Calculated properties

r2SCAN+U+rVV10 run on Na3Tl3NiBr8 (#166) finished: mean Bader basin volume (Na) = 9.6 Å³, mean Bader basin volume (Tl) = 32.3 Å³, mean Bader basin volume (Ni) = 11.7 Å³, mean Bader basin volume (Br) = 38.0 Å³
DFT (r2SCAN) run on Y3Ni4Sn2 (#12) finished: mean Bader basin volume (Y) = 16.3 Å³, mean Bader basin volume (Ni) = 18.4 Å³, mean Bader basin volume (Sn) = 25.7 Å³
DFT (r2SCAN) run on Ca3Cm2Sb3O14 (P-1) finished: mean Bader basin volume (Ca) = 11.7 Å³, mean Bader basin volume (Cm) = 16.6 Å³, mean Bader basin volume (Sb) = 9.0 Å³, mean Bader basin volume (O) = 14.0 Å³
DFT (r2SCAN) run on HfZrCuSi4 (#63) finished: mean Bader basin volume (Hf) = 13.5 Å³, mean Bader basin volume (Zr) = 13.7 Å³, mean Bader basin volume (Cu) = 12.4 Å³, mean Bader basin volume (Si) = 17.7 Å³
DFT (r2SCAN) run on Ni5Cu2Ga (#139) finished: mean Bader basin volume (Ni) = 11.1 Å³, mean Bader basin volume (Cu) = 10.9 Å³, mean Bader basin volume (Ga) = 10.8 Å³
DFT (r2SCAN) run on La2ZnSn2 (#12) finished: mean Bader basin volume (La) = 25.4 Å³, mean Bader basin volume (Zn) = 22.8 Å³, mean Bader basin volume (Sn) = 34.6 Å³
DFT (r2SCAN) run on Y4PtPSe2 (P2/m) finished: mean Bader basin volume (Y) = 15.5 Å³, mean Bader basin volume (Pt) = 34.2 Å³, mean Bader basin volume (P) = 31.1 Å³, mean Bader basin volume (Se) = 32.5 Å³
r2SCAN+rVV10 run on MgC2S2O6F6 (#148) finished: mean Bader basin volume (Mg) = 4.6 Å³, mean Bader basin volume (C) = 3.2 Å³, mean Bader basin volume (S) = 4.8 Å³, mean Bader basin volume (O) = 16.1 Å³, mean Bader basin volume (F) = 15.6 Å³